Simulation summary

Y₂CS [P6₃/mmc] by HSE06 => ΔHf -1.43 eV atom⁻¹
alpha-gadolinium disilicate by r2SCAN => bulk modulus K 136 GPa
Y₄SiSe₃ [R-3m], spin-orbit: if heavy by phonons alone in r²SCAN, at 300 K => phonon-limited electrical resistivity at 300 K (r2SCAN, including any spin-orbit correction) 40.60 μΩ cm, electronic mean free path ℓ at T = 300 K from r²SCAN, with any spin–orbit coupling correction included 6.9 nm
K4Ni3Si12P8 [Pm-3n] by r2SCAN => V/N 18.6 Å3/atom
SmCuO₃ [Pnma] by r²SCAN+U with independent particles and r²SCAN+U's gap => difference in optical absorption threshold between polarizations 0.13 eV, high-frequency dielectric constant ε∞ in the independent-particle approximation 9.71, optical absorption coefficient α at 589 nm 26.50 per μm, maximum theoretical power conversion efficiency (PCE) of a solar absorber layer 30 nm thick 5.8 %
MgAl₂SiP₄ [Pmc2₁] by r2SCAN => bulk modulus K 85 GPa
ScZrNi4B4C2 [P4/mmm] by r2SCAN => ΔHf -0.51 eV atom⁻¹
Ge₄As₂Te₇ [R3m] by r²SCAN+rVV10 => ΔHf -0.02 eV atom⁻¹